DFT results

Crystal; System; Method; Remark; Effective correlation energy U [eV]
an interstitial O2 molecule in amorphous InGaZnO4 of low density (5.53 g/cm³); at a site beside a void where it rests at charge 0 as a triplet O2 molecule, with O bonded to no metal, and O bonded to no metal; HSE06 (relaxed in HSE06); "a learned potential made the glass; not checked against measurements, and a related check on crystals missed; one site in one model"; -0.46